DFT results

AgPtY2 (space group Fm-3m) was studied in PET-OMAD-S (machine-learned potential), where its v_L (polycrystal) equals 3.961 km s⁻¹, its polycrystalline transverse sound velocity equals 1.972 km s⁻¹ and its Debye temperature derived from elastic moduli equals 237.3 K. Within DFT-PBEsol, CrV3Nb2 (space group Cmmm) is found to have a v_L (polycrystal) of 5.648 km s⁻¹, a polycrystalline transverse sound velocity of 2.157 km s⁻¹ and a Debye temperature derived from elastic moduli of 300.6 K.